First-principles data

Compound  Space group  Functional  Formation energy per atom [eV atom⁻¹]
In₃AsSb₂  I-4m2  PBE  -0.14